First-principles data

rVV10 run on 1T-MnSe2 (P-3m1), +2.25% biaxial strain in the (0001) plane finished: magnetic moment per atom = 1.00 μ_B/atom [experiment: MnSe2 (P-3m1): saturation moment per atom = 1.3 μB (monolayer, film, approximate, MBE-grown on GaSe-seeded GaAs)]
AM05 run on orthorhombic Zn2Pt2Rh2VNb (C222, No. 21) finished: magnetic moment per atom = 0.06 μ_B/atom
rSCAN run on cubic MnCo (Pm-3m, No. 221) finished: magnetic moment per atom = 2.05 μ_B/atom
DFT-r2SCAN run on spinel V2MgO4 (Fd-3m, No. 227), +1.6% strain along the [001] axis, no transverse cell relaxation (remark: not the ground state) finished: magnetic moment per atom = 0.57 μ_B/atom
r2SCAN+rVV10 run on hexagonal Ag3Ni2Zr (P6/mmm, No. 191), with the lattice vectors of ZrNi2Zn3 finished: magnetic moment per atom = 0.00 μ_B/atom
optB86b-vdW run on BaNi (P63/mmc), on the lattice of BaPt finished: magnetic moment per atom = 0.00 μ_B/atom
DFT-r2SCAN run on tetragonal CoGdSi (P4/nmm, No. 129) finished: magnetic moment per atom = 2.52 μ_B/atom
AM05 run on γ′-trinickel aluminide finished: magnetic moment per atom = 0.16 μ_B/atom [experiment: saturation moment per atom = 0.0575 μB (L12)]
DFT-r2SCAN run on rhombohedral NiAg2O2 (R-3m, No. 166) finished: magnetic moment per atom = 0.21 μ_B/atom
v2-sregTM run on NbVF6 (I4/mmm), +1.5% biaxial strain in the (001) plane finished: magnetic moment per atom = 0.00 μ_B/atom
DFT-r2SCAN run on tetragonal Ni2RhSc (P4/mmm, No. 123) finished: magnetic moment per atom = 0.28 μ_B/atom
OFR2 run on rhombohedral MnSiO3 (manganese metasilicate) (R-3, No. 148), +0.8% biaxial strain parallel to (0001) finished: magnetic moment per atom = 0.00 μ_B/atom
PBEsol+SOC run on brannerite-type manganese metavanadate (C2/m, No. 12) finished: magnetic moment per atom = 0.56 μ_B/atom
DFT-PBEsol run on rhombohedral WVZr2 (R-3m, No. 166) finished: magnetic moment per atom = 0.00 μ_B/atom
optB86b-vdW run on orthorhombic PdVGeSi (Pmn21, No. 31), with the lattice vectors of HfPdGeSi finished: magnetic moment per atom = 0.27 μ_B/atom
PBEsol+SOC run on cubic CuPdRb2F6 (Fm-3m, No. 225) finished: magnetic moment per atom = 0.00 μ_B/atom
DFT-HSE06 run on Cu3Au-type Ni3Mn, -1% [001] uniaxial strain finished: magnetic moment per atom = 1.46 μ_B/atom [experiment: unstrained Ni3Mn (Cu3Au type, Pm-3m): saturation moment per atom = 1.1 μB (0 K, ordered state)]
DFT-r2SCAN run on tetragonal Ni2FeMn3 (P4/mmm, No. 123), +1.5% biaxial strain parallel to (110) finished: magnetic moment per atom = 2.58 μ_B/atom
DFT-r2SCAN run on cubic PbPd2Mn (Fm-3m, No. 225), under biaxial strain of +2.4% in the (001) plane, other dimensions fixed finished: magnetic moment per atom = 1.15 μ_B/atom
DFT (LDA) run on tetragonal MnAl (manganese aluminum) (P4/mmm, No. 123) finished: magnetic moment per atom = 0.88 μ_B/atom
DFT (LDA) run on hexagonal TiN (titanium nitride) (P-6m2, No. 187) finished: magnetic moment per atom = 0.00 μ_B/atom
DFT (LDA) run on tetragonal InAu2Ni (P4/mmm, No. 123), with the lattice vectors of PdAu2In finished: magnetic moment per atom = 0.00 μ_B/atom
DFT-HSE06 run on barium monoferrite (Fe2BaS4) (I4/m, No. 87) finished: magnetic moment per atom = 0.00 μ_B/atom
DFT-r2SCAN run on CoNiZn2 (P4/mmm) finished: magnetic moment per atom = 0.37 μ_B/atom
PBEsol+SOC run on rhombohedral TiMo2S3Se3 (R3, No. 146), with the lattice vectors of Zr2TiS3Se3 finished: magnetic moment per atom = 0.24 μ_B/atom
optB86b-vdW run on rhombohedral lanthanum ferrite, -3% [0001] uniaxial strain finished: magnetic moment per atom = 0.65 μ_B/atom [experiment: unstrained LaFeO3 (orthorhombic perovskite, Pnma): saturation moment per atom = 0.0088 μB (single crystal, in a saturating field, weak ferromagnetic moment of canted antiferromagnet)]
HISS run on orthorhombic Au2Pd8FeCr (Fmmm, No. 69) (remark: not the ground state) finished: magnetic moment per atom = 0.66 μ_B/atom
DFT-r2SCAN run on tetragonal SnCo2Mn (P4/mmm, No. 123) finished: magnetic moment per atom = 1.28 μ_B/atom [experiment: SnCo2Mn (Fm-3m): saturation moment per atom = 1.24 μB (low temperature compared to Tc, SQUID magnetometry)]
DFT-r2SCAN run on cubic PbNi2O4 (Fd-3m, No. 227) finished: magnetic moment per atom = 0.57 μ_B/atom
DFT-PBEsol run on TiCo2Al2 (I4/mmm) finished: magnetic moment per atom = 0.50 μ_B/atom
DD-PBE0 run on monoclinic MnPbBr2I2 (C2/m, No. 12) finished: magnetic moment per atom = 0.83 μ_B/atom
DFT-PBEsol run on rhombohedral HfMnBr6 (R-3, No. 148), with the lattice vectors of MnPtBr6 finished: magnetic moment per atom = 0.00 μ_B/atom